First-principles data

Q: What does r²SCAN+rVV10 give for the reaction O-H* + O-La(OH)2* → (O)2La(OH)* + H2O (condensation; following O-H* + LaCp3 → O-La(C5H5)2* + CpH and then O-La(C5H5)2* + H2O → O-La(C5H5)(OH)* + CpH and then O-La(C5H5)(OH)* + H2O → O-La(OH)2* + CpH; the grafted La is bonded to two O and three OH of the surface) on a-SiO2 at a surface coverage of 4.1 OH/nm² (A_cell = 1.45 nm²) (remark: not checked against measurements; one patch of a glass that a learned potential made; other bonds change too)?
A: The desorption energy of the gaseous product is 0.94 eV.